First-principles data

amorphous SiO2 with a methylated surface, used as a model of SiOCH, having 2.8 Si-CH3 and 1.4 OH per square nanometer, reaction O-H* + Ru(PhEt)(Et-chd) → O-Ru(PhEt)(Et-chd·H)* (Ru(PhEt)(Et-chd) = (1-ethyl-1,4-cyclohexadiene)(ethylbenzene)ruthenium) at a full inhibitor layer of acetic acid (bound by AcOH + OH* → C2H3O2* + H2O; 0.7 per nm²), in-plane cell area 1.45 nm² / ωB97M-V//r2SCAN+rVV10 (remark: not checked against measurements; one patch of a glass that a learned potential made; the slab may have a lower form) / ΔE‡ relative to the separated reactants: 1.04 eV / shift of the transition-state energy by the inhibitor, inhibited less uninhibited surface, each at its best site: 0.55 eV / reaction energy with the products still adsorbed, referenced to the separated reactants: 0.05 eV